Calculated properties

Compound & Case & Theory & Remark & log10 of the pre-exponential factor for molecular desorption in s⁻¹ at 250 °C & Base-10 logarithm of the rate constant for desorption of the intact molecule in s⁻¹ at 150 °C & Base-10 logarithm of the rate constant for desorption of the intact molecule in s⁻¹ at 250 °C & Base-10 logarithm of the rate constant for desorption of the intact molecule in s⁻¹ at 350 °C & Base-10 logarithm of the rate constant for desorption of the intact molecule in s⁻¹ at 450 °C \\
\hline
amorphous SiO2 with 4.1 OH per nm², carrying the product of O-H* + Mo(NtBu)2(NMe2)2 → O-Mo(NtBu)2(NMe2)* + HNMe2 & H2 adsorbed, 1.45 nm² cell & transition-state theory on r2SCAN+rVV10 & not checked against measurements; one patch of a glass that a learned potential made; the slab has a lower form & 12.5 & 12.9 & 12.8 & 12.8 & 12.7 \\